First-principles data

DFT (r2SCAN) gives FeRh6Al5 (Cmmm) a mean Fe Bader volume of 10.0 Å³, a mean Rh Bader volume of 20.6 Å³ and a mean Al Bader volume of 5.1 Å³.

DFT (r2SCAN) gives LiY2MnS5 (Cmc21, No. 36) a mean Li Bader volume of 3.6 Å³, a mean Y Bader volume of 14.5 Å³, a mean Mn Bader volume of 10.8 Å³ and a mean S Bader volume of 26.3 Å³.